First-principles data

Task: estimate the PET-MAD-S 1.6 (machine-learned potential) result for Sr2Ti2O3Se3 (space group Cmmm) (at 3 GPa).
Answer: cell volume per atom 17.8 A^3/atom

Q: What does PET-OMat-S+D3(BJ) (machine-learned potential) give for LaLiSb2O7 (space group #119)?
A: The cell volume per atom is 13.7 A^3/atom.

Q: What does DFT-LDA give for CuZnO2 (space group P-4m2) (+2% biaxial strain in the (001) plane)?
A: The cell volume per atom is 11.1 A^3/atom.

Q: What does MACE-MPA-0 (machine-learned potential) give for Zn12MoW (space group #166)?
A: The cell volume per atom is 16.2 A^3/atom.

Q: What does DFT (PBEsol) give for InLiPI (space group #160)?
A: The cell volume per atom is 24.4 A^3/atom.

Task: estimate the DFT (PBE) result for ScFeGe (space group P-62m).
Answer: cell volume per atom 16.0 A^3/atom

Q: What does DFT (PBE) give for Pb2SeTe (space group R3m)?
A: The cell volume per atom is 42.9 A^3/atom.

Task: estimate the DFT-LDA result for Ga3AlSb4 (space group Amm2) (+2% uniaxial strain along [010]).
Answer: cell volume per atom 28.3 A^3/atom

Q: What does DFT (PBE) give for CaMnF4 (space group I4/mcm) (-1.2% biaxial strain in the (001) plane)?
A: The cell volume per atom is 13.2 A^3/atom.

Task: estimate the SevenNet-0 (machine-learned potential) result for Hf2SiNb2N5 (space group #71).
Answer: cell volume per atom 10.7 A^3/atom

Task: estimate the DFT (PBE) result for YAlBN3 (space group P3m1).
Answer: cell volume per atom 11.4 A^3/atom

Task: estimate the rigid-ion Morse (force field) result for BST 50/50 (space group #6) (remark: doubtful).
Answer: cell volume per atom 12.4 A^3/atom